Computed values

Within r2SCAN meta-GGA, samarium bismuth oxide (Sm3BiO3) (P42/mnm, no. 136) (remark: 4f levels left out) is found to have a calculated electronic band gap of 0.3 eV.
Within r2SCAN meta-GGA, Lu2Si2O7 (P21/c, no. 14) is found to have a ΔE_f of -3.5 eV per atom.
Y4CoSc3W4O24 (P1) was studied in r²SCAN+rVV10, where its modulus of elasticity in shear equals 69 GPa and its E equals 177 GPa.
LuMgF5 (P21/c) was studied in PBE0, where its magnetization M equals 0.0 μB/atom.
Within r²SCAN+U, copper vanadium oxide (Cu3VO6) (Cmc21, no. 36) (remark: without LO-TO splitting) is found to have a highest phonon wavenumber at q = 0 (without LO–TO splitting) of 961 cm⁻¹.
Within HSE06 hybrid DFT, Cu12Si5O16 (I23) is found to have an average volume per atom of 18 Å³/atom.
Within r2SCAN meta-GGA, intermetallic CaNi2CuZn2 (Cmmm, no. 65) is found to have a ρ(300 K) of 11 μΩ·cm.
indium aluminum arsenide (In2Al3As5) (I-4m2, no. 119) was studied in r²SCANh, where its ε_∞ equals 8.97, its lowest Γ-point optical vibrational wavenumber equals 52 cm⁻¹ and its wavenumber of the highest vibrational mode at the Brillouin zone center with TO–LO splitting equals 381 cm⁻¹.
Within r²SCAN+rVV10, Cu3ZnPo4 (I-42m) is found to have a ΔE_f of 0.1 eV per atom.
SnAs2Te4 (R-3m, no. 166) was studied in HSE06 hybrid DFT, where its calculated electronic band gap equals 0.4 eV.
Within r²SCAN+U, thallium vanadium oxide (Tl2VO3) (Pnma, no. 62) is found to have a modulus of elasticity in shear of 8 GPa and an E of 20 GPa.
K2H (P-3m1) was studied in r2SCAN meta-GGA, where its ρ(300 K) equals 12 μΩ·cm.
iron chromium oxide (Fe2Cr3O12) (P21/c, no. 14) (temperature: 300) was studied in Boltzmann equation in r²SCAN, where its average phonon broadening relative to mode frequency at 300 K from the BTE with the r2SCAN functional equals 6.70 % and its fraction of the phonon thermal conductivity carried by interband tunneling at 300 K (r2SCAN BTE) equals 68.00 %.
The (103) surface of RbSbTeO6 (Imma, no. 74) was studied in r2SCAN meta-GGA (remark: may be polar), where its γ_surf equals 1.2 J/m2.
intermetallic La4Al3 (P6/mmm, no. 191) was studied in r2SCAN meta-GGA, where its magnetization M equals 0.0 μB/atom.
KRbSi6As6 (Pm, no. 6) was studied in r²SCAN+rVV10, where its modulus of elasticity in shear equals 18 GPa and its E equals 45 GPa.